r²SCAN+rVV10 run on Mg_4/ZrN(100) (clean surface), lowest heaped or upright form (remark: the program warned about an electronic state) finished: shortest Mg-Mg distance within the cluster = 2.99 Å, shortest distance to a surface N atom = 2.22 Å, net Hirshfeld spin moment on the cluster = 0.3 μB, adhesion energy against the free cluster frozen in this shape (positive if bound) = 3.46 eV
r²SCAN+rVV10 run on a 3-atom Mg cluster on bare TiC(100), lowest flat-lying form finished: shortest Mg-Mg distance within the cluster = 2.87 Å, shortest distance to a surface C atom = 2.16 Å, net Bader charge on the cluster = 1.93 e, net Hirshfeld spin moment on the cluster = 0.0 μB, adhesion energy against the free cluster frozen in this shape (positive if bound) = 4.66 eV